Task: estimate the DFT-HSE06 result for Tl2AgSn3S8 [R3m].
Answer: theoretical band gap 0.00 eV

Task: estimate the r²SCAN+rVV10 result for BaPt2SnBi [P21/m].
Answer: theoretical band gap 0.00 eV

Task: estimate the DFT-HSE06 result for PbMnGe2Cl8 [P-1].
Answer: theoretical band gap 4.12 eV

Task: estimate the DFT-HSE06 result for Li2SrGeSe4 [I-42m].
Answer: theoretical band gap 2.22 eV